DFT results

10 µm of 3C-BN, doped to 2e15 cm⁻³ was studied in Quantum ESPRESSO (PBE), where its breakdown voltage equals 3450 V, its field at which an electron creates 10⁴ electron–hole pairs per centimetre travelled equals 7.22 MV/cm and its minimum hole energy for impact ionisation equals 6.37 eV.
10 µm of 2H-C, doped to 2e15 cm⁻³ was studied in PBE bands corrected to HSE06 with PBE electron-phonon scattering, in energy-diffusion and device equations, where its breakdown voltage equals 2560 V.